At the GLLB-SC level, LiTlBa2Mg4W2O8(PO4)4 (space group C2) shows a computed bandgap Eg from the GLLB-SC potential of 4.49 eV.